Simulation summary

uncovered (111) face of aluminum, surface Al atom (bonded to 9 Al, and to Mo of the adsorbate; 0.1 Å below the adsorbate-free surface's top heavy atom) beside the adsorbed product of the step MoO2Cl2 → MoO2Cl* + Cl*, at a coverage of 0.91/nm² by r2SCAN+rVV10 (remark: not fully relaxed in its magnetic state; the product may have lower forms) => lower end of the Al–Al bond-length range 2.78 Å, largest bonded Al–Al distance 3.00 Å, interatomic distance of the Al-Mo bond (substrate to adsorbate) 2.53 Å